Computed values

We ran DFT (PBEsol) on the point defect Vac_Bi× (site 3 of 3) in Sr₄Sn₂Bi₅ in No. 2 (33-atom cell) and found that its DOS near E_F (about ±0.4 eV) is 0.459 states/eV per atom.
We ran r2SCAN+rVV10 on Rh₂PdSb in No. 139 and found that its DOS near E_F (about ±0.4 eV) is 0.895 states/eV per atom.
We ran DFT (PBEsol) on the point defect Zr_Ta (site 1 of 2) in Ta₃Nb₄ in No. 139 (1 in 15) and found that its DOS near E_F (about ±0.4 eV) is 1.393 states/eV per atom.
We ran DFT (PBEsol) on the point defect Mg_In in Sc₃Zn₂In in No. 123 (11.1% Mg) and found that its DOS near E_F (about ±0.4 eV) is 0.761 states/eV per atom.
When HfTaNi₆ in No. 187 is calculated with r2SCAN meta-GGA, the DOS near E_F (about ±0.4 eV) is 0.436 states/eV per atom.
When CdI2-type PdTe₂ is calculated with MS-B86bl, the DOS near E_F (about ±0.4 eV) is 0.483 states/eV per atom.
We ran DFT (PBEsol) on the point defect Vac_Sb× (next to 3 Al and 1 Ga) in Ga₃AlP₂Sb₂ in No. 156 (32-atom cell) and found that its DOS near E_F (about ±0.4 eV) is 0.157 states/eV per atom.
When a neutral La-on-Mg antisite in MgLaGa2Al in I-4m2 (25-atom cell) is calculated with r2SCAN meta-GGA, the DOS near E_F (about ±0.4 eV) is 0.456 states/eV per atom.